DFT results

* BeO (P42/mnm), +1% biaxial strain in the (001) plane: PBE0@PBE computed energy gap 9.66 eV [measured: unstrained BeO (P63mc): band gap 10.5 eV]
* Pt4NiHg (#123), in the unit cell of Pt4NiZn: PBEsol computed energy gap 0.00 eV
* Ge5S2Se2Te (#12): SCAN+rVV10 computed energy gap 0.15 eV
* RuCo2Ni2Si10 (R3m), at 12 GPa: r²SCAN computed energy gap 0.00 eV